DFT results

| formula | symmetry | case | method | result |
|---|---|---|---|---|
| Y8ZnAl2 | C2/m, #12 | (010) face, 7.6 Å thick | SevenNet-l3i5 (machine-learned potential) | E_surf 0.7 J m-2 |
| K2PbSnGeSe4 | Cm, #8 | - | mBEEF | volume 30 Å3/atom |